Calculated properties

r2SCAN meta-GGA predicts that Bi2La8As3PTe2 (C2/m, #12) has a density of 6.566 g/cm³, a mean distance to the nearest neighbour of 3.123 Å, a lattice constant a of 15.50 Å, a lattice constant b of 8.952 Å, a lattice constant c of 9.058 Å and a β of the conventional cell of 124.8 °.
DFT (PBEsol) gives the (001) facet of lutetium sesquitelluride (Lu2Te3) (Fddd, #70) (thickness t = 6.3 Å) an ionization potential of 4.73 eV.